Zn2SnO4 (P4122) with 6.25% of the Sn atoms replaced by Ta (7.7×10²⁰ cm⁻³) (neutral dopants in a periodic supercell, undoped r2SCAN lattice parameters, without SOC) was studied in LAK on r2SCAN geometries (remark: the same calculation in HSE06 missed its lab check), where its E_F − E_VBM equals 3.255 eV, its absorption-edge blueshift equals 0.985 eV, its electron Drude effective mass equals 0.407 m₀ and its unscreened Drude plasma energy equals 1.62 eV.
AlP (F-43m) with Si replacing 3.12% of the Al atoms (7.6×10²⁰ cm⁻³) (neutral dopants in a periodic supercell, undoped r2SCAN lattice parameters, without SOC) was studied in TASK on r2SCAN geometries (remark: the same calculation in HSE06 missed its lab check), where its E_F − E_VBM equals 2.767 eV, its electron Drude effective mass equals 0.426 m₀ and its unscreened Drude plasma energy equals 1.57 eV.
MgZnO2 (Pmc21) with Hf on 6.25% of the Mg sites (1.3×10²¹ cm⁻³) (ordered alloy, periodic array of neutral dopants, at the undoped r2SCAN lattice, no spin-orbit coupling) was studied in TASK on r2SCAN geometries (remark: the same calculation in HSE06 missed its lab check), where its E_F − E_VBM equals 5.022 eV, its absorption-edge blueshift equals 1.267 eV, its electron Drude effective mass equals 0.598 m₀ and its unscreened Drude plasma energy equals 2.47 eV.
Within LAK on r2SCAN geometries, β-Ga2O3 (space group C2/m) doped with 1.6×10²¹ cm⁻³ Ta (4.17% substitution on the Ga sublattice) (ordered array of neutral impurities, 6 nearest-neighbor O, pure host's r2SCAN lattice, local symmetry C_s, spin-orbit coupling neglected) (remark: the same calculation in HSE06 missed its lab check) is found to have an E_F − E_VBM of 4.660 eV, an absorption-edge blueshift of 1.428 eV, an electron Drude effective mass of 0.502 m₀ and an unscreened Drude plasma energy of 2.09 eV.
InSb (F-43m) with Te replacing 3.12% of the Sb atoms (4.5×10²⁰ cm⁻³) (neutral dopants in a periodic supercell, lattice constants fixed at the undoped r2SCAN+rVV10 values, without SOC) was studied in r²SCAN (remark: the same calculation in HSE06 missed its lab check; the sampled k-points may miss some valleys), where its E_F − E_VBM equals 1.048 eV, its absorption-edge blueshift equals 1.015 eV, its electron Drude effective mass equals 0.184 m₀ and its unscreened Drude plasma energy equals 1.84 eV.
wurtzite CdSe (P63mc) with In on 2.78% of the Cd sites (4.9×10²⁰ cm⁻³) (periodic array of neutral dopants, at the undoped r2SCAN+rVV10 lattice, no spin-orbit coupling) was studied in LAK on r2SCAN geometries (remark: the same calculation in HSE06 missed its lab check), where its E_F − E_VBM equals 2.368 eV, its absorption-edge blueshift equals 1.043 eV, its electron Drude effective mass equals 0.359 m₀ and its unscreened Drude plasma energy equals 1.37 eV.
Within TASK on r2SCAN geometries, W-doped cubic SrTiO3 (Pm-3m) with 3.7% of the Ti sites substituted (6.2×10²⁰ cm⁻³) (neutral dopants in a periodic supercell, undoped r2SCAN lattice parameters, without SOC) (remark: the same calculation in HSE06 missed its lab check) is found to have an E_F − E_VBM of 2.925 eV.
Within TASK on r2SCAN geometries, heavily tellurium-doped GaAlAs2 (P-4m2) with 6.25% arsenic-site substitution (1.4×10²¹ cm⁻³) (ordered alloy, neutral dopants in a periodic supercell, undoped r2SCAN lattice parameters, without SOC) (remark: the same calculation in HSE06 missed its lab check; the sampled k-points may miss some valleys) is found to have an E_F − E_VBM of 2.577 eV, an electron Drude effective mass of 0.382 m₀ and an unscreened Drude plasma energy of 2.22 eV.
In2O3 (Ia-3) with Ce on 6.25% of the In sites (1.9×10²¹ cm⁻³) (periodic array of neutral dopants, site beside 6 O, at the undoped r2SCAN lattice, site symmetry 2, no spin-orbit coupling) was studied in HSE06 on r2SCAN geometries (remark: this method missed its lab check; another form is close in energy, and other methods may prefer it; dopant states pin the Fermi level, so the carrier count is an estimate), where its E_F − E_VBM equals 3.484 eV and its absorption-edge blueshift equals 0.897 eV.
Within HSE06 on r2SCAN geometries, MgZnO2 (Pmc21) with Mo on 6.25% of the Mg sites (1.3×10²¹ cm⁻³) (ordered alloy, periodic array of neutral dopants, at the undoped r2SCAN lattice, site symmetry 1, no spin-orbit coupling) (remark: this method missed its lab check; another form is close in energy, and other methods may prefer it) is found to have an E_F − E_VBM of 4.783 eV, an absorption-edge blueshift of 0.941 eV, an electron Drude effective mass of 0.511 m₀ and an unscreened Drude plasma energy of 1.89 eV.